First-principles data

According to HSE06 on r2SCAN geometries, an O atom (bonded to 4 In; 3.62 Å from the defect) at interstitial H (charge -1; as a hydroxyl; nearest metals Zn at 2.5 Å, Zn at 2.7 Å, In at 2.8 Å, In at 2.8 Å and In at 2.9 Å) in amorphous In-Zn oxide (In:Zn = 5:1) (remark: such values missed their lab check; a learned potential made the glass; it may ionize in a larger cell; metals trap two of the electrons, and in HSE06 such forms are almost never as stable as charge +1) has a quadrupole coupling C_Q of ¹⁷O of -1.73 MHz. At the DFT-r2SCAN level, an O atom (of a hydroxyl; neighbours Zn at 2.05 Å (which has 4 O), In at 2.18 Å (6 O), In at 2.22 Å (5 O); H at 1.020 Å; 1.02 Å from the defect) at interstitial H (charge +1; as a hydroxyl; nearest metals Zn at 2.2 Å, In at 2.5 Å, Zn at 2.5 Å, In at 2.5 Å and In at 2.6 Å) in amorphous In-Ga-Zn-O (In:Ga:Zn = 5:1:6) (remark: such values missed their lab check; a learned potential made the glass) shows a quadrupole coupling C_Q of ¹⁷O of -3.24 MHz and a field-gradient asymmetry η of 0.43. According to DFT-r2SCAN, an O atom (bonded to 1 In and 2 Ga; 2.81 Å from the defect) at an O vacancy holding two H (charge +2; as one H on metal and a hydroxyl; the missing O was bonded to 3 Ga; nearest metals Ga at 2.0 Å, Ga at 2.1 Å, Ga at 2.3 Å, Ga at 2.8 Å and Ga at 3.1 Å) in amorphous indium gallium oxide with an atomic In:Ga ratio of 1:2 (remark: such values missed their lab check; a learned potential made the glass) has a quadrupole coupling C_Q of ¹⁷O of 5.97 MHz and a field-gradient asymmetry η of 0.44. At the DFT-r2SCAN level, an O atom (bonded to 1 Ga and 2 Zn; 3.95 Å from the defect) at an O vacancy holding two H (charge 0; as two H on metals; the missing O was bonded to 3 Ga; nearest metals Ga at 1.7 Å, Ga at 1.9 Å, Ga at 2.3 Å, Ga at 3.3 Å and Ga at 3.4 Å) in amorphous gallium zinc oxide with an atomic Ga:Zn ratio of 5:1 (remark: such values missed their lab check; a learned potential made the glass) shows a quadrupole coupling C_Q of ¹⁷O of 5.49 MHz and a field-gradient asymmetry η of 0.26. According to LAK on r2SCAN geometries, an O atom (neighbours Zn at 1.96 Å (which has 4 O), In at 2.11 Å (5 O), In at 2.15 Å (4 O), In at 2.40 Å (5 O); 2.64 Å from the defect) at an O vacancy holding two H (charge 0; as two H on metals; the missing O was bonded to 3 In and 1 Zn; nearest metals In at 2.2 Å, Zn at 2.2 Å, In at 2.3 Å, In at 2.5 Å and Ga at 3.2 Å) in amorphous In-Ga-Zn-O (In:Ga:Zn = 4:1:1) (remark: such values missed their lab check; a learned potential made the glass) has a quadrupole coupling C_Q of ¹⁷O of 2.33 MHz and a field-gradient asymmetry η of 0.58. At the LAK on r2SCAN geometries level, an O atom (bonded to 1 In, 1 Ga and 2 Zn; 3.85 Å from the defect) at interstitial H (charge -1; as a hydroxyl; nearest metals Zn at 2.3 Å, Zn at 2.5 Å, Ga at 2.6 Å, Ga at 2.6 Å and Zn at 2.7 Å) in amorphous In-Ga-Zn-O (In:Ga:Zn = 1:3:6) (remark: such values missed their lab check; a learned potential made the glass; it may ionize in a larger cell; metals trap two of the electrons, and in HSE06 such forms are almost never as stable as charge +1) shows a quadrupole coupling C_Q of ¹⁷O of 2.44 MHz. According to LAK on r2SCAN geometries, an O atom (bonded to 1 In and 2 Ga; 3.73 Å from the defect) at an O vacancy (charge 0; the missing O was bonded to 1 In, 1 Ga and 1 Zn; nearest metals In at 1.8 Å, Ga at 2.0 Å, Zn at 2.2 Å, In at 3.3 Å and In at 3.5 Å) in amorphous In-Ga-Zn oxide (In:Ga:Zn = 2:3:1) (remark: such values missed their lab check; a learned potential made the glass; includes a lasting rearrangement of the glass) has a quadrupole coupling C_Q of ¹⁷O of 4.30 MHz. At the HSE06 on r2SCAN geometries level, an O atom (bonded to 2 In and 2 Ga at 1.89 to 2.21 Å) in amorphous In-Ga-Zn-O (In:Ga:Zn = 3:2:1) (defect-free, quenched sample 6) (remark: such values missed their lab check; a learned potential made the glass) shows a quadrupole coupling C_Q of ¹⁷O of 2.14 MHz. At the LAK on r2SCAN geometries level, an O atom (bonded to 3 Ga; 3.89 Å from the defect) at interstitial H (charge +1; as a hydroxyl; nearest metals Ga at 2.4 Å, Ga at 2.4 Å, Ga at 2.8 Å, Zn at 2.9 Å and Ga at 3.0 Å) in amorphous In-Ga-Zn-O (In:Ga:Zn = 1:4:1) (remark: such values missed their lab check; a learned potential made the glass) shows a quadrupole coupling C_Q of ¹⁷O of 5.42 MHz. At the LAK on r2SCAN geometries level, an O atom (bonded to 1 In and 2 Ga; 2.82 Å from the defect) at an O vacancy (charge 0; the missing O was bonded to 1 In and 2 Ga; nearest metals Ga at 1.5 Å, In at 1.6 Å, Ga at 2.6 Å, Ga at 3.3 Å and In at 3.4 Å) in amorphous indium gallium oxide with an atomic In:Ga ratio of 1:1 (remark: such values missed their lab check; a learned potential made the glass) shows a quadrupole coupling C_Q of ¹⁷O of 5.24 MHz. According to HSE06 on r2SCAN geometries, an O atom (bonded to 4 In; 3.50 Å from the defect) at interstitial H (charge +1; as a hydroxyl; nearest metals Zn at 2.5 Å, In at 2.6 Å, In at 2.6 Å, Zn at 2.7 Å and In at 2.8 Å) in amorphous indium zinc oxide with an atomic In:Zn ratio of 2:1 (remark: such values missed their lab check; a learned potential made the glass; the sign means little, as η is near 1) has a quadrupole coupling C_Q of ¹⁷O of -1.66 MHz. At the DFT-r2SCAN level, an O atom (bonded to 4 Zn; 3.03 Å from the defect) at an O vacancy (charge 0; the missing O was bonded to 4 Zn; nearest metals Zn at 1.6 Å, Zn at 1.7 Å, Zn at 1.8 Å, Zn at 1.8 Å and Ga at 3.5 Å) in amorphous In-Ga-Zn-O (In:Ga:Zn = 1:1:4) (remark: such values missed their lab check; a learned potential made the glass) shows a quadrupole coupling C_Q of ¹⁷O of 3.21 MHz and a field-gradient asymmetry η of 0.44. According to LAK on r2SCAN geometries, an O atom (bonded to 3 Ga; 3.38 Å from the defect) at an O vacancy holding two H (charge 0; as two H on metals; the missing O was bonded to 3 Ga; nearest metals Ga at 1.6 Å, Ga at 2.0 Å, Ga at 2.1 Å, Ga at 3.0 Å and Ga at 3.6 Å) in amorphous Ga2O3 (remark: such values missed their lab check; a learned potential made the glass) has a quadrupole coupling C_Q of ¹⁷O of 5.26 MHz. At the DFT-r2SCAN level, an O atom (bonded to 4 In at 2.09 to 2.21 Å) in amorphous In-Ga-Zn-O (In:Ga:Zn = 10:1:1) (defect-free, quenched sample 6) (remark: such values missed their lab check; a learned potential made the glass) shows a quadrupole coupling C_Q of ¹⁷O of 2.08 MHz and a field-gradient asymmetry η of 0.77. According to HSE06 on r2SCAN geometries, an O atom (bonded to 3 In; 2.93 Å from the defect) at an O vacancy holding one H (charge +1; as H on metal; the missing O was bonded to 3 In and 1 Ga; nearest metals In at 2.1 Å, In at 2.1 Å, Ga at 2.4 Å, In at 2.6 Å and In at 3.6 Å) in amorphous indium gallium oxide with an atomic In:Ga ratio of 3:1 (remark: such values missed their lab check; a learned potential made the glass) has a quadrupole coupling C_Q of ¹⁷O of 5.46 MHz. At the DFT-r2SCAN level, an O atom (bonded to 1 In and 2 Ga; 2.99 Å from the defect) at an O vacancy holding two H (charge 0; as two H on metals; the missing O was bonded to 3 Ga; nearest metals Ga at 1.9 Å, Ga at 2.0 Å, Ga at 2.1 Å, Ga at 3.7 Å and Ga at 3.9 Å) in amorphous indium gallium oxide with an atomic In:Ga ratio of 1:5 (remark: such values missed their lab check; a learned potential made the glass) shows a quadrupole coupling C_Q of ¹⁷O of 5.35 MHz and a field-gradient asymmetry η of 0.71.